Within PBE0-D3(BJ), the gas-phase reaction In(Me-amd) → In + Me-amd (Me-amd: N,N'-dimethylacetamidinato) is found to have a shortest In-N distance to the leaving ligand in the reactant of 2.311 Å, a longest In-N distance to the leaving ligand in the reactant of 2.317 Å, a total Wiberg-Mayer bond order to the leaving ligand of 0.95, a Bader charge on the leaving ligand in the reactant of -0.65 e and an electronic dissociation energy to unrelaxed fragments of 349 kJ/mol.